{"compound": "ScPdSb", "space_group": "#186", "system": "121Sb nuclear gamma resonance (NGR) spectrum", "method": "r2SCAN meta-GGA", "Sb isomer shift relative to InSb [mm/s]": 2.25, "eQV_zz(Sb) [mm/s]": -2.82, "principal EFG component Vzz at the Sb site [×10²¹ V/m²]": 6.42, "quadrupole asymmetry parameter for antimony": 0.00}
{"compound": "CaPd2Sb", "space_group": "#62", "system": "121Sb nuclear gamma resonance (NGR) spectrum", "method": "r2SCAN meta-GGA", "Sb isomer shift relative to InSb [mm/s]": 2.13, "eQV_zz(Sb) [mm/s]": -6.34, "principal EFG component Vzz at the Sb site [×10²¹ V/m²]": 14.5, "quadrupole asymmetry parameter for antimony": 0.29}